First-principles data

Crystal; Space group; Case; Functional; Remark; Result
Al7GaN8; Cmmm; -; DD-RSH-CAM; -; calculated direct gap Eg,dir 5.931 eV
InCuAuHf; F-43m; -; DFT-r2SCAN; -; "D(E) averaged from about 0.2 eV below to about 0.2 eV above EF 0.312 states/eV per atom; mean magnitude of the group velocity on the Fermi surface 7.617 10⁵ m/s; arithmetic mean of the Voigt and Reuss shear moduli 35.56 GPa; E_VRH 98.45 GPa; stiffness matrix element C11 161.2 GPa; stiffness matrix element C12 131.9 GPa"
Ta2Sr3O8; R-3m; on the lattice of Ba3Ta2O8; DFT-HSE06; -; calculated direct gap Eg,dir 5.343 eV
Sr2F2ClBr; P4mm; -; HSE06+BSE; -; n_BSE(589 nm) 1.874
MnBa2TeO6; Fm-3m; -; PBEsol+DMFT; not the ground state; "maximum long-time d-shell magnetic moment in the paramagnetic phase 4.805 Bohr magnetons; largest instantaneous d-electron local moment 4.825 Bohr magnetons"
Cr4NbHf; F-43m; -; DFT-r2SCAN; without LO-TO splitting; ω_max(Γ) 388 1/cm
Al4P2AsSb; I-42m; -; DFT (LDA); -; cell volume per atom 23 Å^3/atom
NbZr2C; Cmcm; -; PET-MAD-S 1.6 (machine-learned potential); -; cell volume per atom 17 Å^3/atom